Simulation summary

tetragonal BeCdO₂(110) (No. 122), t_film = 8.2 Å / HSE06 hybrid DFT / surface energy: 0.91 J/m2
rhombohedral IrPd₃As₈(0001) (No. 148), t_film = 6.9 Å / r2SCAN meta-GGA (remark: doubtful: the cells may differ in a second way, such as a distortion that only some of them made, so their differences needn't come from the stated change) / surface energy: 1.41 J/m2
trigonal RhPd(0001) (No. 164), t_film = 8.9 Å / HSE06 hybrid DFT (remark: doubtful: it includes the strain energy of another functional's geometry) / surface energy: 1.09 J/m2
rhombohedral Sr₂AsI(112̄0) (No. 166), t_film = 4.6 Å / HSE06 hybrid DFT / surface energy: 0.53 J/m2
Al2BP3 (Imm2), (100) surface, 7.2 Å film / r2SCAN+D3(BJ) / surface energy: 1.14 J/m2
Sc2S3 (C2/c), (010) surface, 21.7 Å film / HSE06 hybrid DFT / surface energy: 0.46 J/m2
tetragonal Zr₂AgAl₂(100) (No. 127), t_film = 13.2 Å / r2SCAN+SOC (remark: doubtful: it includes the strain energy of another functional's geometry) / surface energy: 1.88 J/m2
orthorhombic Ba₄AsBr₅(100) (No. 71), t_film = 7.3 Å / MACE-MPA-0+D3(BJ) (machine-learned potential) / surface energy: 0.51 J/m2